{"compound": "freestanding Al2O3 thin film with (100) surfaces and 8 cation layers derived from the bulk θ structure (C2/m)", "system": "Miller indices referred to a 11.8 × 2.9 × 5.6 Å cell, clean surface", "method": "r2SCAN+rVV10", "remark": "not checked against measurements", "avg. bond length of surface O (CN = 3) [Å]": 1.87, "average Bader charge of 3-fold coordinated surface O [e]": -1.66}
{"compound": "a-Ga2O3", "system": "Ga atom (bonded to 5 O; 3.90 Å from the defect) at an O vacancy (charge 0; the missing O was bonded to 3 Ga; nearest metals Ga at 1.1 Å, Ga at 1.7 Å, Ga at 2.6 Å, Ga at 3.1 Å and Ga at 3.5 Å)", "method": "DFT (r2SCAN)", "remark": "such values missed their lab check; a learned potential made the glass", "C_Q(⁷¹Ga) [MHz]": 10.9, "asymmetry η_Q of the quadrupole coupling tensor": 0.45}
{"compound": "sixth transition state in the aqueous cleavage of the Si-N bond of Si(NH2)2F-N(SiH3)2 (a cluster model of silicon nitride) by acid hydrolysis with H3O⁺", "system": "3 further explicit waters, etchant at 1 mol/L, associative path; at this point: Si-N breaks", "method": "B3LYP-D4/C-PCM", "Si–N distance to the leaving group [Å]": 2.694, "imag. freq. (abs. value) [1/cm]": 99}
{"compound": "an isolated pair of neutral Mg and Ar atoms", "system": "lowest electronic state found, relative to the separate atoms", "method": "scalar-relativistic r2SCAN", "remark": "not checked against measurements", "potential energy of interaction with the atoms 2.6 Å apart [eV]": 0.518, "potential energy of interaction with the atoms 2.8 Å apart [eV]": 0.337, "potential energy of interaction with the atoms 3 Å apart [eV]": 0.215, "potential energy of interaction with the atoms 3.25 Å apart [eV]": 0.117, "potential energy of interaction with the atoms 3.5 Å apart [eV]": 0.059, "potential energy of interaction with the atoms 3.75 Å apart [eV]": 0.027}
{"compound": "m-ZrO2(-111) surface hydroxylated with 4.5 bridge-bonded OH per nm²", "system": "reaction O-H* + TiCl4 → O-TiCl3* + HCl (first ligand exchange), lateral cell area of 1.33 nm²", "method": "rev-vdW-DF2//r2SCAN+rVV10", "remark": "not checked against measurements", "adsorption energy before reaction (negative if bound) [eV]": -2.38, "E_rxn (separated products vs. separated reactants) [eV]": -1.63, "ΔE_rxn from the separated reactants to the adsorbed products, prior to desorption [eV]": -2.04, "desorption energy E_des (gaseous product) [eV]": 0.41}
{"compound": "gas-phase dissociative electron attachment e⁻ + Hf(NMe2)(OH)2 → Hf(OH)2 + NMe2⁻", "method": "CCSD(T)//ωB97X-D3(BJ)", "remark": "not checked against measurements", "thermochemical threshold at 0 K [eV]": 3.19}
{"compound": "borophosphosilicate glass with three B and two P to 14 Si (modelled as Si28B6P4O75)", "system": "reaction P=O + H2O → P(OH)-OH of one molecule with one P=O bond, at one 1.45 Å bond picked as typical, with the attacked P bonded to O at 1.45, O at 1.57, O at 1.57 and O at 1.58 Å, and the double bond's O to P at 1.45 Å, the 2nd of 2 such", "method": "PBE0-D3(BJ) on r2SCAN+rVV10 geometries", "remark": "barely checked against measurements; the glass is a bond-switching model; probably about 0.2 eV too low, to judge by coupled cluster on molecules", "barrier height ΔE‡ relative to the infinitely separated molecule and glass [eV]": 1.00, "energy barrier relative to the most stable pre-reaction complex at the bond [eV]": 1.72}
{"compound": "H:Si0.5Ge0.5(100)-(2×1) with both atoms of every dimer singly H-terminated", "system": "C atom (in C5H3F6O2; bonded to 3 F and C; one of 2 alike) of reacted hexafluoroacetylacetone (enol) (turned into C5H3F6O2 (with H from the slab, on Si)), θ = 0.82 nm⁻²", "method": "r2SCAN ΔSCF on r2SCAN+rVV10 geometries", "remark": "its lab check passed, but had no case like this; one random arrangement of the alloy; other products may be lower", "C 1s XPS binding energy referred to the vacuum level of the surface before adsorption and calibrated to a single measured peak [eV]": 297.02}
{"compound": "W (110), bare", "system": "reaction HfCp(NMe2)3 → C11H22HfN3* + H* (by C-H scission; HfCp(NMe2)3 = (cyclopentadienyl)tris(dimethylamido)hafnium) at a full inhibitor layer of CF3COOH (bound by CF3COOH → C2OF3* + O* + ½ H2; 3.4 per nm²), less one molecule per cell,, 1.48 nm² surface unit cell, gas-phase pressure of 10 Pa", "method": "transition-state theory on optB88-vdW//r2SCAN+rVV10", "remark": "not checked against measurements; a product has no bond to the surface, and might desorb; with estimated vibrations", "log10(k_−1/s⁻¹) for the reverse step at 250 °C": 8.3}
{"compound": "gas-phase dissociative ionization e⁻ + TaCl4(OiPr) → TaCl4 + OiPr⁺ (rearranged) + 2 e⁻", "method": "ωB97M-V//ωB97X-D3(BJ)", "remark": "not checked against measurements", "thermochemical threshold at 0 K [eV]": 9.68}
{"compound": "the Ti vacancy on Si/Ti-terminated FeB-type TiSi(010)", "system": "ideal cut", "method": "DFT (r2SCAN)", "remark": "not checked against measurements; may include the magnetism of the slab's underside; uses lower magnetic states in which it wasn't relaxed; this ideal face wouldn't be stable in equilibrium", "jump attempt frequency across [001] in Vineyard's harmonic transition state theory [THz]": 88, "imaginary frequency at the top of the migration barrier across [001], given as a positive number [THz]": 2.0}
{"compound": "amorphous In-Ga-Zn oxide (In:Ga:Zn = 2:2:1)", "system": "In atom (bonded to 6 O; 3.20 Å from the defect) at interstitial H (charge +1; as a hydroxyl; nearest metals In at 2.6 Å, Ga at 2.6 Å, In at 2.7 Å, Ga at 2.7 Å and Ga at 3.0 Å)", "method": "DFT (r2SCAN)", "remark": "not checked against measurements; a learned potential made the glass; without the cell's charged background, about 0.2 eV higher per unit of positive charge; with the core hole its sign may differ", "In 1s BE shift (initial state only) vs. mean In BE of the defect-free film [eV]": 0.16, "In 1s BE shift (initial state only, same atom, defective minus pristine) [eV]": 0.21}
{"compound": "amorphous InGaZnO4 with a low mass density of 4.75 g cm⁻³", "system": "O atom (bonded to 1 In, 1 Ga and 1 Zn at 1.84 to 2.14 Å), defect-free quenched configuration #1", "method": "HSE06 on r2SCAN geometries", "remark": "such values missed their lab check; a learned potential made the glass", "C_Q(¹⁷O) [MHz]": 4.22}
{"compound": "octafluorocyclobutane adsorbed on Mo(110), with half a layer of O in threefold hollows (2×1)", "system": "molecularly adsorbed at 0.89 per nm²", "method": "r2SCAN+rVV10", "remark": "not checked against measurements", "E_ad (negative values indicate attraction to the surface) [eV]": -0.49}
{"compound": "Si(111), with one H on each top Si atom", "system": "band of the antisymmetric C-H stretch of CH3 bonded to N (6 modes per cell) at the reacting site after the step Si-H* + Hf(NEtMe)4 → Si-Hf(NEtMe)3* + HNEtMe, 1.2 nm² cell", "method": "r2SCAN+rVV10", "remark": "the product may have lower forms", "minimum harmonic wavenumber among the band's modes [1/cm]": 2998, "harmonic wavenumber of the highest mode in the band [1/cm]": 3020, "harmonic wavenumber ν̃ probed by a surface-normal electric field [1/cm]": 3002, "harmonic vibrational wavenumber for polarisation in the surface plane [1/cm]": 3015}
{"compound": "B2H6 adsorbed on the clean Ir(111) surface", "system": "coverage 0.98 per nm², reacted: split into B2H3 (on Ir) and 3 × H (on Ir), 4 B-H bonds opened", "method": "rev-vdW-DF2", "d_min(B_ads-Ir_surf) [Å]": 2.13}